First-principles data

Ba2 Ce1 O6 Th1 (P21/c, monoclinic) by r2SCAN shifted to the HSE06 gap+SOC => photon energy hν at the 1 per micron onset of direct absorption 4.26 eV, theoretical absorption edge offset above Eg 0.52 eV, photon energy hν at the 10 per micron onset of direct absorption 4.76 eV, α_direct at λ = 589 nm 0.00 per μm, ideal PCE at 0.5 μm absorber thickness (direct transitions only) 0.0 %
Al1 Bi1 O3 (P21/c, monoclinic) by r2SCAN shifted to the HSE06 gap => photon energy hν at the 1 per micron onset of direct absorption 4.55 eV, theoretical absorption edge offset above Eg 0.40 eV, photon energy hν at the 10 per micron onset of direct absorption 4.81 eV, α_direct at λ = 589 nm 0.00 per μm, ideal PCE at 0.5 μm absorber thickness (direct transitions only) 0.0 %
Cl6 Cu2 In1 K1 (R-3, rhombohedral) by r2SCAN+rVV10 shifted to the HSE06 gap => photon energy hν at the 1 per micron onset of direct absorption 3.03 eV, theoretical absorption edge offset above Eg 0.10 eV, photon energy hν at the 10 per micron onset of direct absorption 3.49 eV, α_direct at λ = 589 nm 0.00 per μm, ideal PCE at 0.5 μm absorber thickness (direct transitions only) 4.2 %
Cr2 Cs1 Gd1 O8 (P-3m1, trigonal) by r2SCAN shifted to the HSE06 gap => photon energy hν at the 1 per micron onset of direct absorption 4.16 eV, theoretical absorption edge offset above Eg 0.11 eV, photon energy hν at the 10 per micron onset of direct absorption 4.23 eV, α_direct at λ = 589 nm 0.00 per μm, ideal PCE at 0.5 μm absorber thickness (direct transitions only) 0.0 %